First-principles data

PBEsol+DMFT run on ZrTaCoSi2 (F222) finished: theoretical bandgap energy = 0.00 eV
DFT (LDA) run on Cu2CdTiS4 (I-42m) finished: theoretical bandgap energy = 0.63 eV
DFT-HSE06 run on Cs4ClBr3 (Pm-3m, cubic) finished: theoretical bandgap energy = 5.55 eV
SCAN+rVV10 run on CuZnTeF (P4/nmm, tetragonal) finished: theoretical bandgap energy = 0.00 eV
GW (G0W0 from HSE06) run on vanadium pentoxide (V2O5) (P-1, triclinic), at a pressure of 3 GPa finished: theoretical bandgap energy = 3.58 eV; vs experiment: V2O5 (Pmmn) at ambient pressure: band gap = 2.3 eV
DFT-PBEsol run on Cd3Zn2SSe4 (Imm2, orthorhombic) finished: theoretical bandgap energy = 0.78 eV
AM05 run on SnCuNb4 (I422, tetragonal), lattice fixed to that of Nb4CuGa finished: theoretical bandgap energy = 0.00 eV
SOGGA run on InZnTi4N2 (P-6m2, hexagonal) finished: theoretical bandgap energy = 0.00 eV
SCAN run on NbZrB4 (Pmmm, orthorhombic), (1,1) superlattice finished: theoretical bandgap energy = 0.00 eV
DFT-HSE06 run on InHg2AgTe4 (I-42m, tetragonal) finished: theoretical bandgap energy = 0.43 eV
DFT-HSE06 run on NiAu4Ag (P4/mmm) finished: theoretical bandgap energy = 0.00 eV
B1WC run on Mg3Zn2STe4 (Cm), on the lattice of Cd3Zn2STe4 finished: theoretical bandgap energy = 2.43 eV
DFT-HSE06 run on WMo3N4 (P-6m2, hexagonal), uniaxially strained by +0.8% along [11-20] finished: theoretical bandgap energy = 0.00 eV
DFT-HSE06 run on MgCa2Se3 (Immm, orthorhombic) finished: theoretical bandgap energy = 3.25 eV
B1WC run on ZnCd3STe3 (R3m, rhombohedral) finished: theoretical bandgap energy = 1.10 eV
DD-RSH-CAM run on aluminum chloride (AlCl3) (R-3, rhombohedral), at a pressure of 6 GPa finished: theoretical bandgap energy = 8.28 eV